Crystal, Space group, System, Theory, Remark, Result
LiBa5Nb4O15, R-3m, -, LDA, doubtful: it includes the strain energy of another functional's geometry, energy of formation -3.21 eV/atom
Ti2Nb2CN3, P4/mmm, "neutral Nb-on-Ti antisite (next to 6 N), 32-atom cell", LDA, -, density of states within about 0.4 eV of the Fermi level 0.444 states/eV per atom